Simulation summary

| Compound | Case | Method | Remark | log10 of the rate per second for two H on metal sites converting to one H on metal and a hydroxyl, lowest-barrier path, charge 0, at 100 °C | log10 of the rate per second for two H on metal sites converting to one H on metal and a hydroxyl, lowest-barrier path, charge 0, at 250 °C | log10 of the rate per second for two H on metal sites converting to one H on metal and a hydroxyl, lowest-barrier path, charge 0, at 400 °C |
|---|---|---|---|---|---|---|
| oxygen vacancy containing two hydrogen atoms, low-density amorphous InGaZnO4, 4.75 g/cc | site mean | DD-PBE0 + transition-state theory with r2SCAN prefactors | a learned potential made the glass; not checked against measurements; a larger cell would probably lower r2SCAN's barrier at some sites | -5.9 | -0.4 | 2.7 |